Calculated properties

orthorhombic Ga₂InZn₃Pd₃Rh₃ [Cmm2], 4 GPa / DFT (r2SCAN) / lowest optical phonon at the zone centre (negative if imaginary) 65.20 cm⁻¹
In4AlP5 [I-4m2] / MACE-MPA-0+D3(BJ) (machine-learned potential) / lowest optical phonon at the zone centre (negative if imaginary) 56.49 cm⁻¹
Pt4Ag3 [I4/mmm] / EAM (force field) / lowest optical phonon at the zone centre (negative if imaginary) 33.89 cm⁻¹
cubic intermetallic YIr₄In [F-43m] / PET-OMat-S (machine-learned potential) / lowest optical phonon at the zone centre (negative if imaginary) -59.11 cm⁻¹
trigonal K₃H₂F [P-3m1] / PET-MAD-S 1.6 (machine-learned potential) / lowest optical phonon at the zone centre (negative if imaginary) 81.19 cm⁻¹
tetragonal intermetallic VAu₄ [I4/mmm], (001) plane strained biaxially by +1.5% / MACE-MPA-0 (machine-learned potential) / lowest optical phonon at the zone centre (negative if imaginary) 43.42 cm⁻¹
monoclinic ZnHg₂STe₂ [Cm] / Stillinger-Weber (force field) / lowest optical phonon at the zone centre (negative if imaginary) 53.92 cm⁻¹
LaBiGa2O6 [Imm2] / DFT-PBEsol / lowest optical phonon at the zone centre (negative if imaginary) 32.01 cm⁻¹ / mean electronic relative permittivity 5.929 / long-wavelength refractive index (mean over directions) 2.435
rhombohedral VRuCoSi₃ (vanadium ruthenium cobalt silicide) [R3m], (0001) plane strained biaxially by +2% / DFT-PBEsol / lowest optical phonon at the zone centre (negative if imaginary) 110.3 cm⁻¹
rhombohedral NaSr₂RbCl₆ (sodium strontium rubidium chloride) [R3] / DFT-PBEsol / lowest optical phonon at the zone centre (negative if imaginary) 54.02 cm⁻¹ / mean electronic relative permittivity 2.561 / long-wavelength refractive index (mean over directions) 1.600 / birefringence (extraordinary less ordinary index) -0.005
hexagonal CsLiTe (cesium lithium telluride) [P-6m2] / DFT-PBEsol / lowest optical phonon at the zone centre (negative if imaginary) 62.45 cm⁻¹ / mean electronic relative permittivity 4.491 / mean lattice thermal conductivity at 300 K 1.477 W/(m K) / lattice thermal conductivity across the c axis at 300 K 1.618 W/(m K) / lattice thermal conductivity along the c axis at 300 K 1.195 W/(m K) / mean lattice thermal conductivity at 300 K with a single isotope of each element 1.523 W/(m K)
rhombohedral Cd₅Mg₂STe₆ [R3m] / DFT (r2SCAN) / lowest optical phonon at the zone centre (negative if imaginary) 17.30 cm⁻¹
trigonal intermetallic Ru₂Al₃ [P-3m1] / DFT-PBEsol / lowest optical phonon at the zone centre (negative if imaginary) 154.6 cm⁻¹
hexagonal NaLiO₂ (sodium lithium oxide) [P6₃/mmc] / SevenNet-0 (machine-learned potential) / lowest optical phonon at the zone centre (negative if imaginary) 93.36 cm⁻¹
InBi [P4/nmm] / rev-vdW-DF2 / lowest optical phonon at the zone centre (negative if imaginary) 41.98 cm⁻¹
monoclinic Sr₆AsN [C2/m] / DFT-PBEsol / lowest optical phonon at the zone centre (negative if imaginary) 52.17 cm⁻¹
Ba2AuIn3 [Cm], +1.5% biaxial strain in the (001) plane / DFT-PBEsol / lowest optical phonon at the zone centre (negative if imaginary) 42.70 cm⁻¹
orthorhombic intermetallic Au₂AgZn [Cmmm] / PET-OMAD-S (machine-learned potential) / lowest optical phonon at the zone centre (negative if imaginary) 28.86 cm⁻¹
rhombohedral intermetallic Pd₅Sn [R32] / DFT-PBEsol / lowest optical phonon at the zone centre (negative if imaginary) 75.64 cm⁻¹
B19 PtTi / PET-OMat-S (machine-learned potential) / lowest optical phonon at the zone centre (negative if imaginary) 65.26 cm⁻¹
orthorhombic PdTi martensite, (100) plane strained biaxially by -1.2% / PET-MAD-S 1.6 (machine-learned potential) / lowest optical phonon at the zone centre (negative if imaginary) 93.96 cm⁻¹
tetragonal intermetallic CaCdBi [I4/mmm] / DFT-PBEsol / lowest optical phonon at the zone centre (negative if imaginary) 22.94 cm⁻¹
cubic intermetallic CoRh₇ [Fm-3m] / DFT-PBEsol (remark: not the ground state) / lowest optical phonon at the zone centre (negative if imaginary) 113.0 cm⁻¹
Fr2MoAgCl6 [Fm-3m] / hybrid DFT (HSE06) / lowest optical phonon at the zone centre (negative if imaginary) 39.06 cm⁻¹